Calculated properties

* Na2CdRhF8 in Cmmm: hybrid DFT (HSE06) calculated least direct gap 2.28 eV